First-principles data

gaseous As(O)H2⁻, singlet, anion of: dihydridooxoarsenic by ωB97X-D3(BJ) -> Hirshfeld charge on the As atom -0.13 e, Hirshfeld charge on the O atom -0.63 e, Hirshfeld charge on each H atom -0.12 e
gaseous AsH⁻, doublet, anion of: arsenic monohydride by ωB97X-D3(BJ) -> Hirshfeld charge on the As atom -0.88 e, Hirshfeld charge on the H atom -0.12 e, Hirshfeld spin population on the As atom 0.97, Hirshfeld spin population on the H atom 0.03
gaseous As(iPr)Cl2⁻, doublet, anion of: dichloro(isopropyl)arsine by ωB97X-D3(BJ) -> Hirshfeld charge on the As atom 0.10 e, Hirshfeld charge on the isopropyl ligand -0.23 e, least positive Hirshfeld charge on one Cl atom -0.46 e, most positive Hirshfeld charge on one Cl atom -0.41 e, Hirshfeld spin population on the As atom 0.79, Hirshfeld spin population on the isopropyl ligand 0.08
gaseous As(O)H⁺, doublet, rearranged, cation of: hydridooxoarsenic by ωB97X-D3(BJ) -> Hirshfeld charge on the As atom 0.88 e, Hirshfeld charge on the O atom -0.14 e, Hirshfeld charge on the H atom 0.27 e, Hirshfeld spin population on the As atom 0.91, Hirshfeld spin population on the O atom 0.08, Hirshfeld spin population on the H atom 0.02
gaseous AsMe2(SMe)⁺, doublet, cation of: (methanethiolato)dimethylarsine by ωB97X-D3(BJ) -> Hirshfeld charge on the As atom 0.43 e, Hirshfeld charge on each methyl ligand 0.14 e, Hirshfeld charge on the methanethiolato ligand 0.29 e, Hirshfeld spin population on the As atom 0.51, Hirshfeld spin population on each methyl ligand 0.1, Hirshfeld spin population on the methanethiolato ligand 0.32
gaseous AsH2(NEt2)⁻, doublet, anion of: (diethylamino)arsine by ωB97X-D3(BJ) (remark: the ion is at best metastable) -> Hirshfeld charge on the As atom -0.27 e, Hirshfeld charge on each lone H on the central As -0.07 e, Hirshfeld charge on the diethylamido ligand -0.60 e, Hirshfeld spin population on the As atom 0.56, Hirshfeld spin population on each lone H on the central As 0.02, Hirshfeld spin population on the diethylamido ligand 0.40
gaseous AsH, name: arsenic monohydride by ωB97X-D3(BJ) -> Hirshfeld charge on the As atom 0.03 e, Hirshfeld charge on the H atom -0.03 e, Hirshfeld spin population on the As atom 1.94, Hirshfeld spin population on the H atom 0.06
gaseous AsH2(CF3), name: (trifluoromethyl)arsine by ωB97X-D3(BJ) -> Hirshfeld charge on the As atom 0.14 e, Hirshfeld charge on each H atom 0.00 e, Hirshfeld charge on the trifluoromethyl ligand -0.13 e
gaseous AsH(iPr), name: hydrido(isopropyl)arsenic by ωB97X-D3(BJ) -> Hirshfeld charge on the As atom 0.09 e, Hirshfeld charge on the lone H on the central As -0.03 e, Hirshfeld charge on the isopropyl ligand -0.06 e, Hirshfeld spin population on the As atom 0.88, Hirshfeld spin population on the lone H on the central As 0.02, Hirshfeld spin population on the isopropyl ligand 0.10